MoPt5 in No. 189 / DFT (LDA) / computed band gap 0.0 eV
In4BN4As in R3m, at 1 GPa / DFT (r2SCAN) / electronic DOS in a window of about ±0.2 eV centered on the Fermi energy 0.175 states/eV per atom
K2NaBi in No. 194 / r2SCAN+D4 / mean atomic volume 39 Å³ per atom
Tl4MnSnF12 in R-3m, +1% biaxial strain in the (0001) plane / DFT (r2SCAN) / a-axis lattice constant 6.111 Å / lattice constant c 29.24 Å / density 6.423 g cm⁻³ / mean distance to the closest neighbouring atom 2.139 Å / minimum first-shell distance around Tl 2.971 Å / longest Tl bond length in the first coordination shell 3.072 Å
HfTi2Se6 in P-31c / r2SCAN+D3(BJ) / density 6.019 g cm⁻³ / mean distance to the closest neighbouring atom 2.571 Å / a-axis lattice constant 6.260 Å / lattice constant c 12.16 Å
cubic germanium telluride, at 4 GPa / HSEsol (remark: doubtful: the result may have an error that comes from the set-up or the analysis) / computed band gap 0.2 eV [measured: GeTe (R3m) at ambient pressure: optical gap 0.8 eV (crystalline, approximate absorption edge, probably Burstein-shifted above the true gap)]
Cs3MoO3F3 in No. 146 / hybrid DFT (HSE06) / mean atomic volume 22 Å³ per atom
HfTa2Se4 in No. 12, on the lattice of TiTa2Se4 / BEEF-vdW / electronic DOS in a window of about ±0.2 eV centered on the Fermi energy 0.547 states/eV per atom